Calculated properties

tritin tetraoxide (P2_1/c, no. 14), [001] axis strained uniaxially by -1% / r2SCAN+rVV10 / longest distance from O to its first shell of neighbours: 2.107 Å / mean transverse strain: 0.469 %
Mg3ZnO4 (C2/m), -0.75% biaxial strain in the (100) plane / DFT-r2SCAN / longest distance from O to its first shell of neighbours: 2.130 Å / strain normal to the (100) plane: 0.339 %
CuLu3O6 (P-1, no. 2), [100] axis strained uniaxially by +3% / DFT-HSE06 / longest distance from O to its first shell of neighbours: 2.252 Å / mean transverse strain: -0.944 %
monoclinic gallium sesquioxide, (100) in-plane biaxial strain of -1.2% / DFT-r2SCAN / longest distance from O to its first shell of neighbours: 2.055 Å / strain normal to the (100) plane: 1.457 %